Simulation summary

According to r2SCAN+rVV10, orthorhombic K2SnSe3 (space group Cmce) has a mean atomic volume of 29.3 Å³/atom.

According to r2SCANh, triclinic InGa31O48 (space group P1) has a mean atomic volume of 9.4 Å³/atom.

According to r2SCANh, rhombohedral Bi15Sc16AlO48 (space group R3) has a mean atomic volume of 13.4 Å³/atom.

According to r2SCAN+rVV10, monoclinic CsAsSe3 (space group P21) has a mean atomic volume of 33.3 Å³/atom.